Calculated properties

PBEsol gives a nanosheet of AgC12 a D(E) averaged from about 0.2 eV below to about 0.2 eV above EF of 0.076 states/eV per atom.